Computed values

Q: What does PBE+D3 give for CaMgCl4 (C2/m) (+1% uniaxial strain along [010])?
A: The volume is 25.4 Å³ per atom.

Task: estimate the PBE result for Zn6SSe4Te (P3m1, trigonal) (remark: without LO-TO splitting).
Answer: highest zone-center phonon frequency 300 cm⁻¹